Calculated properties

| Compound | Case | Theory | Isotropic ¹³C hyperfine coupling a [MHz] | Axial ¹³C hyperfine coupling b (A∥ = a + 2b) [MHz] | Net spin on the atom (in its Voronoi cell) [electrons] |
|---|---|---|---|---|---|
| 4H-SiC | B at the Si position (B_{Si}), 4H polytype, charge 0, spin 1/2, on the hexagonal site of Si, about Cs symmetry, nucleus: C with 3 Si at 1.86 Å, with the most spin | PBEsol on HSE06 geometries | 53.6 | 38.7 | 0.430 |